## SSeW [P$\bar{6}$m2], Ho substitutional on W ($\mathrm{Ho_{W}}$), at (0, 0, 0) on Wyckoff site 1a, growth optimized to form this defect
r2SCAN+rVV10 with HSE06 band edges results
remark: further charges may be stable
formation energy with Fermi level at valence band top (charge 0): 3.47 eV
formation energy with Fermi level at valence band top (charge -1): 3.56 eV

## B$_{4}$O$_{11}$Sc$_{2}$Sr$_{2}$ [P$\bar{1}$], Zr substitutional on Sc ($\mathrm{Zr_{Sc}}$), at the defect's most favorable μ limit
r2SCAN with HSE06 band edges results
remark: further charges may be stable
formation energy with Fermi level at valence band top (charge +1): -3.40 eV

## CsS$_{2}$Tm [R$\bar{3}$m], Mg substitutional on Tm ($\mathrm{Mg_{Tm}}$), at the defect's most favorable μ limit
r2SCAN+rVV10 with HSE06 band edges results
formation energy with Fermi level at valence band top (charge +1): 1.12 eV
formation energy with Fermi level at valence band top (charge 0): 1.43 eV
formation energy with Fermi level at valence band top (charge -1): 2.02 eV

## ordered Sr$_{0.25}$Ca$_{0.75}$Te [Cmmm], Sr-on-Ca antisite defect ($\mathrm{Sr_{Ca}}$), 4f (0.25, 0.25, 0.5), growth limit minimizing the defect's ΔH$_{f}$
r2SCAN+rVV10 with HSE06 band edges results
formation energy with Fermi level at valence band top (charge 0): 0.03 eV